At the PBE level, Se substituting for I (5-fold site) in Cs2Nb2I3Br3 in Amm2 (1 in 9) (remark: doubtful: it includes the strain energy of another functional's geometry) shows an energy of substitution of 0.43 eV.
According to PBEsol, 2H-ZnS has an a-axis length of 3.781 Å and a length of lattice vector c of 6.206 Å. When it is measured, a = 3.82, c = 6.26 Å (wurtzite 2H, synthetic).
At the MS2 level, the (010) surface of NaNO2 in Imm2 (10.8 Å film) shows an ionisation energy of 6.60 eV.
At the PBEsol level, a (110)-oriented film of CdPtY (thickness of about 8 Å, with substitution of the outermost Cd by Mg) shows an average nearest-neighbor distance ⟨dNN⟩ of 2.848 Å, a vertical distance between the top and bottom atoms of 5.244 Å and a nearest-neighbor distance between a substituted site and the rest of the film of 2.906 Å.
According to SevenNet-0 (machine-learned potential), HfNF in Pmn21 (remark: without LO-TO splitting) has a highest optical phonon frequency at Γ of 812 1/cm.
At the LDA level, a freestanding sheet of WSSe in P-3m1 (number of layers: 4) shows a cleaving energy of 0.21 J m⁻².
According to PET-OMat-S (machine-learned potential), a neutral selenium vacancy defect (site 5 of 7) in Te5Se7 in P1 (selenium-rich, 36 atoms/cell) (remark: doubtful: it relaxed to a cell whose proportions differ from the given one's by over 8%) has a formation energy E_f of 0.86 eV.
At the LDA level, the (11-20) surface of Zn2SSe in P3m1 (7.9 Å film) shows an ionisation energy of 6.01 eV.
According to PBEsol, CdMgSe2 in Cm has a maximum zone-centre vibrational frequency of the computational cell of 295.6 1/cm.
At the PET-OMAD-S (machine-learned potential) level, Nb4CN2 in I4/mmm shows a Hill shear modulus of 119.5 GPa, a Young's modulus (Voigt–Reuss–Hill average) of 309.6 GPa, a c11 of 547.2 GPa, a c12 of 115.9 GPa, a c13 of 141.9 GPa and a c33 of 388.2 GPa.
At the MACE-MPA-0 (machine-learned potential) level, Sn3Ge3N8 in P-6 shows a K0 of 121 GPa.
According to GFN1-xTB (tight binding), a neutral Se-on-S antisite in NbPtSSe3 in P3m1 (24-atom cell) has a D(E) averaged from about 0.4 eV below to about 0.4 eV above EF of 0.824 states/eV per atom.